Ga5In2Sb7 (P1), tellurium dopant on an antimony site (site 5 of 7), on 1 of 14 sublattice sites by WC → theoretical highest occupied to lowest unoccupied eigenvalue gap 0.000 eV